formula	symmetry	method	remark	magnetic moment [Bohr magnetons per atom]
Ba2FeMoSe6	I4/m	DFT-LDA	doubtful	0.18
rhombohedral Bi$_{2}$RuAlO$_{6}$	R$\bar{3}$, no. 148	RPBE	-	0.10